Calculations on Ta5VRhNi (P1) (P1 order with 58% unlike pairs) with PET-OMat-S (machine-learned potential) yield a Hill-averaged shear modulus G$_{H}$ of 88.33 GPa, a VRH-averaged elastic modulus E of 231.2 GPa, an ω$_{max}$(Γ) of the simulation cell of 292.6 1/cm, a configurational energy (Pmm2 ordering taken as zero) of -4.209 meV per atom, a Voigt-Reuss-Hill Poisson ratio ν$_{VRH}$ of 0.309 and a longitudinal wave velocity of the polycrystalline aggregate of 4.732 km s⁻¹.
Calculations on HfTi2Zn3 (P4/mmm) with HSE yield a Hill-averaged shear modulus G$_{H}$ of 57.25 GPa, a VRH-averaged elastic modulus E of 148.0 GPa, an elastic stiffness constant C$_{11}$ of 149.9 GPa, an elastic stiffness constant C$_{12}$ of 100.5 GPa, an elastic stiffness constant C$_{13}$ of 104.3 GPa and an elastic stiffness constant C$_{33}$ of 152.7 GPa.
With MACE-MPA-0 (machine-learned potential), we obtain for Ru2Rh4CoCu (C222) a Hill-averaged shear modulus G$_{H}$ of 122.6 GPa, a VRH-averaged elastic modulus E of 316.9 GPa, a Voigt-Reuss-Hill Poisson ratio ν$_{VRH}$ of 0.292, a longitudinal wave velocity of the polycrystalline aggregate of 6.077 km s⁻¹, an isotropic aggregate V$_{S}$ of 3.292 km s⁻¹ and a θ$_{D}$^el of 459.3 K.
Calculations on TaMoCr$_{2}$C$_{2}$ (Pm) with SevenNet-l3i5 (machine-learned potential) yield a Hill-averaged shear modulus G$_{H}$ of 78.09 GPa, a VRH-averaged elastic modulus E of 212.9 GPa, a Voigt-Reuss-Hill Poisson ratio ν$_{VRH}$ of 0.363, a longitudinal wave velocity of the polycrystalline aggregate of 6.170 km s⁻¹, an isotropic aggregate V$_{S}$ of 2.859 km s⁻¹ and a θ$_{D}$^el of 421.9 K.
Calculations on Ca$_{2}$CdTe$_{3}$ (Immm) with PET-OMAD-S (machine-learned potential) yield a Hill-averaged shear modulus G$_{H}$ of 22.36 GPa, a VRH-averaged elastic modulus E of 56.42 GPa, a Voigt-Reuss-Hill Poisson ratio ν$_{VRH}$ of 0.262, a longitudinal wave velocity of the polycrystalline aggregate of 3.605 km s⁻¹, an isotropic aggregate V$_{S}$ of 2.048 km s⁻¹ and a θ$_{D}$^el of 218.5 K.
With SevenNet-0 (machine-learned potential), we obtain for Ca$_{2}$FeRh$_{3}$ (R$\bar{3}$m) (remark: not the ground state) a Hill-averaged shear modulus G$_{H}$ of 27.30 GPa, a VRH-averaged elastic modulus E of 74.50 GPa, an elastic stiffness constant C$_{11}$ of 138.1 GPa, an elastic stiffness constant C$_{12}$ of 75.50 GPa, an elastic stiffness constant C$_{13}$ of 62.32 GPa and an elastic stiffness constant C$_{33}$ of 148.6 GPa.
Calculations on BaScTi$_{2}$O$_{6}$ (P4/mmm) with MACE-MPA-0 (machine-learned potential) yield a Hill-averaged shear modulus G$_{H}$ of 56.25 GPa, a VRH-averaged elastic modulus E of 152.6 GPa, an elastic stiffness constant C$_{11}$ of 278.6 GPa, an elastic stiffness constant C$_{12}$ of 151.2 GPa, an elastic stiffness constant C$_{13}$ of 104.2 GPa and an elastic stiffness constant C$_{33}$ of 319.6 GPa.
With PET-OMat-S (machine-learned potential), we obtain for V$_{12}$W$_{2}$SiGe (Fm$\bar{3}$) a Hill-averaged shear modulus G$_{H}$ of 69.52 GPa, a VRH-averaged elastic modulus E of 186.4 GPa, an elastic stiffness constant C$_{11}$ of 302.7 GPa, an elastic stiffness constant C$_{12}$ of 141.5 GPa, an elastic stiffness constant C$_{44}$ of 62.99 GPa and a Voigt-Reuss-Hill Poisson ratio ν$_{VRH}$ of 0.341.
Calculations on Cu$_{8}$GaGe$_{2}$ (Immm) with PET-OMat-S (machine-learned potential) yield a Hill-averaged shear modulus G$_{H}$ of 34.15 GPa, a VRH-averaged elastic modulus E of 93.18 GPa, a Voigt-Reuss-Hill Poisson ratio ν$_{VRH}$ of 0.364, a longitudinal wave velocity of the polycrystalline aggregate of 4.405 km s⁻¹, an isotropic aggregate V$_{S}$ of 2.035 km s⁻¹ and a θ$_{D}$^el of 288.5 K.
Calculations on PdSnSe$_{4}$ (C2/m) (starting from the P$\bar{1}$ structure) with r²SCAN+rVV10 yield a Hill-averaged shear modulus G$_{H}$ of 23.65 GPa, a VRH-averaged elastic modulus E of 60.25 GPa, a ΔE (vs. C2/m phase) of 0.00 meV per atom and a Voigt-Reuss-Hill Poisson ratio ν$_{VRH}$ of 0.274.
Calculations on Ba$_{2}$CaRu$_{3}$O$_{9}$ (R$\bar{3}$m) with SevenNet-l3i5 (machine-learned potential) yield a Hill-averaged shear modulus G$_{H}$ of 16.60 GPa, a VRH-averaged elastic modulus E of 47.34 GPa, an elastic stiffness constant C$_{11}$ of 160.1 GPa, an elastic stiffness constant C$_{12}$ of 86.93 GPa, an elastic stiffness constant C$_{13}$ of 71.59 GPa and an elastic stiffness constant C$_{33}$ of 176.9 GPa.
Calculations on LaSc$_{3}$As$_{4}$S$_{4}$ (Pm) with MACE-MPA-0 (machine-learned potential) yield a Hill-averaged shear modulus G$_{H}$ of 32.97 GPa, a VRH-averaged elastic modulus E of 80.74 GPa, a Voigt-Reuss-Hill Poisson ratio ν$_{VRH}$ of 0.224, a longitudinal wave velocity of the polycrystalline aggregate of 4.583 km s⁻¹, an isotropic aggregate V$_{S}$ of 2.732 km s⁻¹ and a θ$_{D}$^el of 321.4 K.
Calculations on NaCaP (F$\bar{4}$3m) with GGA-PBEsol yield a Hill-averaged shear modulus G$_{H}$ of 24.81 GPa, a VRH-averaged elastic modulus E of 61.62 GPa, an elastic stiffness constant C$_{11}$ of 79.06 GPa, an elastic stiffness constant C$_{12}$ of 20.11 GPa and an elastic stiffness constant C$_{44}$ of 22.11 GPa.
Calculations on CaSrPBr (R3m) with PET-OMat-S (machine-learned potential) yield a Hill-averaged shear modulus G$_{H}$ of 17.96 GPa, a VRH-averaged elastic modulus E of 45.08 GPa, an elastic stiffness constant C$_{11}$ of 64.65 GPa, an elastic stiffness constant C$_{12}$ of 19.38 GPa, an elastic stiffness constant C$_{13}$ of 16.25 GPa and an elastic stiffness constant C$_{33}$ of 46.82 GPa.
With PET-OMat-S+D3(BJ) (machine-learned potential), we obtain for SiCl$_{4}$ (I$\bar{4}$3m) a Hill-averaged shear modulus G$_{H}$ of 2.89 GPa, a VRH-averaged elastic modulus E of 7.04 GPa, an elastic stiffness constant C$_{11}$ of 5.90 GPa, an elastic stiffness constant C$_{12}$ of 3.25 GPa, an elastic stiffness constant C$_{44}$ of 4.84 GPa and a Voigt-Reuss-Hill Poisson ratio ν$_{VRH}$ of 0.216.
With PET-OMat-S (machine-learned potential), we obtain for Cs2KInF6 (Fm-3m) (on the lattice of Cs2KNiF6) a Hill-averaged shear modulus G$_{H}$ of 20.04 GPa, a VRH-averaged elastic modulus E of 53.25 GPa, an elastic stiffness constant C$_{11}$ of 101.3 GPa, an elastic stiffness constant C$_{12}$ of 27.08 GPa, an elastic stiffness constant C$_{44}$ of 12.93 GPa and a Voigt-Reuss-Hill Poisson ratio ν$_{VRH}$ of 0.329.